First-principles data

Calculations on Mg2Rh4AlSi (P4/mmm) with GGA-PBEsol yield a density of states within about 0.2 eV of the Fermi level of 0.179 states/eV per atom, a shear modulus (Hill average) of 99.69 GPa, a Young's modulus (Hill average) of 253.7 GPa, an elastic constant C11 of 319.3 GPa, an elastic constant C12 of 125.2 GPa and an elastic constant C13 of 115.1 GPa. With rVV10, we obtain for BiInSb2Te6 (R3m) a density of states within about 0.2 eV of the Fermi level of 0.068 states/eV per atom. With r²SCAN, we obtain for V3In (Pm-3n) a density of states within about 0.2 eV of the Fermi level of 1.818 states/eV per atom. Calculations on Y2SiTe (I41/amd) (cell parameters taken from Y2SiSe) with r²SCAN yield a density of states within about 0.2 eV of the Fermi level of 0.157 states/eV per atom.